1. O1 Te1 V1 (Pmn21, no. 31): PET-OMat-S (machine-learned potential) (remark: doubtful: it relaxed to a cell whose proportions differ from the given one's by over 8%) lowest zone-center optical phonon frequency (negative if imaginary) 47.23 cm-1